{"compound": "CdMn3O6", "space_group": "R-3", "method": "r2SCAN+U", "maximum local moment m_max [Bohr magnetons]": 4.09, "magnetic polarization J [T]": 1.18, "E(lowest non-FM order) − E(FM) [meV per magnetic atom]": 2}
{"compound": "Fe5Ta3B2", "space_group": "P4/mbm", "method": "r²SCAN", "remark": "the magnetic order is undecided", "maximum local moment m_max [Bohr magnetons]": 0.97, "magnetic polarization J [T]": 0.04, "spin polarization ratio at the Fermi energy (absolute value) [%]": 9, "E(lowest non-FM order) − E(FM) [meV per magnetic atom]": -31}
{"compound": "WCrCl6", "space_group": "P2/m", "method": "r2SCAN+U", "maximum local moment m_max [Bohr magnetons]": 2.67, "magnetic polarization J [T]": 0.00}
{"compound": "Ni7Th2", "space_group": "R-3m", "method": "r²SCAN", "remark": "the magnetic order is undecided", "maximum local moment m_max [Bohr magnetons]": 0.28, "magnetic polarization J [T]": 0.06, "spin polarization ratio at the Fermi energy (absolute value) [%]": 42, "E(lowest non-FM order) − E(FM) [meV per magnetic atom]": 0.0}
{"compound": "monoclinic MnSb2S4", "space_group": "C2/m", "method": "r2SCAN+rVV10", "maximum local moment m_max [Bohr magnetons]": 4.11, "magnetic polarization J [T]": 0.00, "E(lowest non-FM order) − E(FM) [meV per magnetic atom]": -119}
{"compound": "SrMn4O8", "space_group": "I4/m", "method": "r2SCAN+U", "remark": "the magnetic order is undecided", "maximum local moment m_max [Bohr magnetons]": 3.06, "magnetic polarization J [T]": 1.17, "spin polarization ratio at the Fermi energy (absolute value) [%]": 100, "E(lowest non-FM order) − E(FM) [meV per magnetic atom]": 1}
{"compound": "Fe4CoGeO8", "space_group": "Imm2", "method": "r2SCAN+U", "maximum local moment m_max [Bohr magnetons]": 3.88, "magnetic polarization J [T]": 1.16, "E(lowest non-FM order) − E(FM) [meV per magnetic atom]": -63}
{"compound": "V2Cs7I7Br4", "space_group": "C2/m", "method": "r2SCAN+U", "maximum local moment m_max [Bohr magnetons]": 2.54, "magnetic polarization J [T]": 0.00, "E(lowest non-FM order) − E(FM) [meV per magnetic atom]": -112}
{"compound": "V7O8", "space_group": "Amm2", "method": "r2SCAN+U", "maximum local moment m_max [Bohr magnetons]": 2.18, "magnetic polarization J [T]": 0.00, "E(lowest non-FM order) − E(FM) [meV per magnetic atom]": -219}
{"compound": "Fe2NiIrPt", "space_group": "P2/m", "method": "r²SCAN", "maximum local moment m_max [Bohr magnetons]": 3.33, "magnetic polarization J [T]": 0.00, "spin polarization ratio at the Fermi energy (absolute value) [%]": 0.0, "E(lowest non-FM order) − E(FM) [meV per magnetic atom]": -36}
{"compound": "CrRbCl3", "space_group": "Pm-3m", "method": "GGA-PBE", "maximum local moment m_max [Bohr magnetons]": 3.49, "magnetic polarization J [T]": 0.37, "spin polarization ratio at the Fermi energy (absolute value) [%]": 100, "E(lowest non-FM order) − E(FM) [meV per magnetic atom]": 75}
{"compound": "KTcO5As", "space_group": "C2/c", "method": "HSE", "maximum local moment m_max [Bohr magnetons]": 1.50, "magnetic polarization J [T]": 0.00}
{"compound": "BeCo3ScB", "space_group": "P6/mmm", "method": "r²SCAN", "maximum local moment m_max [Bohr magnetons]": 0.86, "magnetic polarization J [T]": 0.34, "spin polarization ratio at the Fermi energy (absolute value) [%]": 31, "E(lowest non-FM order) − E(FM) [meV per magnetic atom]": 4}
{"compound": "Sr2MnSbO6", "space_group": "C2/m", "method": "r2SCAN+U", "maximum local moment m_max [Bohr magnetons]": 3.35, "magnetic polarization J [T]": 0.37, "E(lowest non-FM order) − E(FM) [meV per magnetic atom]": 4}
{"compound": "Co3YB", "space_group": "Pm-3m", "method": "r²SCAN", "maximum local moment m_max [Bohr magnetons]": 1.10, "magnetic polarization J [T]": 0.00, "spin polarization ratio at the Fermi energy (absolute value) [%]": 0.0, "E(lowest non-FM order) − E(FM) [meV per magnetic atom]": -7}
{"compound": "TcVCl6", "space_group": "P31m", "method": "r2SCAN+rVV10", "maximum local moment m_max [Bohr magnetons]": 1.99, "magnetic polarization J [T]": 0.00, "E(lowest non-FM order) − E(FM) [meV per magnetic atom]": -88}
{"compound": "CsLiMn2P2", "space_group": "P4/nmm", "method": "r2SCAN+rVV10", "maximum local moment m_max [Bohr magnetons]": 3.83, "magnetic polarization J [T]": 0.00, "E(lowest non-FM order) − E(FM) [meV per magnetic atom]": -493}
{"compound": "CoLa2O4", "space_group": "I4/mmm", "experiment": "CoLa2O4 (phase not stated): ordered moment 2.9 μB (single crystal, for Co, same in both magnetic phases, not corrected for zero-point reduction, neutron diffraction)", "method": "PBE+U", "maximum local moment m_max [Bohr magnetons]": 2.41, "magnetic polarization J [T]": 0.00, "E(lowest non-FM order) − E(FM) [meV per magnetic atom]": -117}
{"compound": "TlMn3O6", "space_group": "C2/m", "method": "r2SCAN+rVV10", "maximum local moment m_max [Bohr magnetons]": 3.15, "magnetic polarization J [T]": 0.00, "E(lowest non-FM order) − E(FM) [meV per magnetic atom]": -46}
{"compound": "Na2Mn2OS2", "space_group": "I4/mmm", "method": "r2SCAN+rVV10", "maximum local moment m_max [Bohr magnetons]": 3.91, "magnetic polarization J [T]": 0.00, "E(lowest non-FM order) − E(FM) [meV per magnetic atom]": -164}
{"compound": "MnNbH7", "space_group": "C2/c", "method": "r²SCAN", "maximum local moment m_max [Bohr magnetons]": 3.63, "magnetic polarization J [T]": 0.00, "E(lowest non-FM order) − E(FM) [meV per magnetic atom]": -55}
{"compound": "FeNa2Cl4", "space_group": "I41/amd", "method": "r2SCAN+U", "maximum local moment m_max [Bohr magnetons]": 3.63, "magnetic polarization J [T]": 0.00, "E(lowest non-FM order) − E(FM) [meV per magnetic atom]": -4}
{"compound": "Ni2BeF9", "space_group": "P1", "method": "r2SCAN+U", "remark": "the magnetic order is undecided", "maximum local moment m_max [Bohr magnetons]": 2.21, "magnetic polarization J [T]": 0.28, "E(lowest non-FM order) − E(FM) [meV per magnetic atom]": 0.0}
{"compound": "AlCuTi", "space_group": "Amm2", "method": "r²SCAN", "maximum local moment m_max [Bohr magnetons]": 1.00, "magnetic polarization J [T]": 0.34, "spin polarization ratio at the Fermi energy (absolute value) [%]": 17, "E(lowest non-FM order) − E(FM) [meV per magnetic atom]": 25}